Computed values

compound & symmetry & theory & remark & result \\
\hline
zinc monoxide & P6_3mc & r2SCAN & signs depend on the cell's orientation & piezoelectric charge constant (d15) -13.7 pC/N; piezoelectric charge constant (d31) -4.6 pC/N; piezoelectric charge constant (d33) 9.2 pC/N \\
Zn4MnSe5 & Cm & r2SCAN and PBEsol+U & signs depend on the cell's orientation & piezoelectric charge constant (d31) 0.0 pC/N; piezoelectric charge constant (d32) 0.1 pC/N; piezoelectric charge constant (d33) -0.1 pC/N; piezoelectric charge constant (d35) -0.7 pC/N \\